Calculated properties

We ran r2SCAN on HSE06 geometries on the F_O–Ga_Hf complex in ordered Hf0.5Zr0.5O2 (Pc) (polar orthorhombic phase, Hf and Zr in alternate (001) planes, charge +1, spin 1/2, on the O site with 2 Hf and 1 Zr at a mean 2.11 Å, about C1 symmetry) (remark: a lower, rearranged state exists) and found that its net unpaired spin on all fluorine atoms combined is 0.00 electrons, its net unpaired spin on all gallium atoms combined is -0.01 electrons, its net unpaired spin on all hafnium atoms combined is -0.01 electrons, its net unpaired spin on all oxygen atoms combined is 1.03 electrons and its net unpaired spin on all zirconium atoms combined is -0.02 electrons.
When gaseous SeH(hmds) (name: (bis(trimethylsilyl)amido)hydridoselenium) is calculated with binary-encounter-Bethe (BEB) theory on G0W0 levels//ωB97X-D3(BJ) (remark: not checked against measurements), the 10 eV total electron ionisation (EI) cross-section is 0.439 Å², the 12 eV total electron ionisation (EI) cross-section is 1.72 Å², the 15 eV total electron ionisation (EI) cross-section is 5.40 Å², the 20 eV total electron ionisation (EI) cross-section is 13.5 Å², the 30 eV total electron ionisation (EI) cross-section is 24.4 Å² and the 50 eV total electron ionisation (EI) cross-section is 32.3 Å².
When a Sn_Al center in cubic ordered Ga0.75Al0.25P (P-43m) (an ordered alloy, with the pure elements as reservoirs) is calculated with rev-vdW-DF2 with HSE06 band edges (remark: not checked against measurements), the formation energy (EF = Eg/2) is 1.71 eV and the thermodynamically stable charge state at EF = E_VBM + Eg/2 is 1 e.
We ran RPBE//rev-vdW-DF2 on dissociation of adsorbed SiH3Cl into SiH3* and Cl* on Si-terminated WSi2(112) (tetragonal phase) bearing 4.0 N(CH3)2 per nm² (1.24 nm² cell) (remark: not checked against measurements) and found that its ΔE_rxn (species adsorbed separately) is -0.04 eV.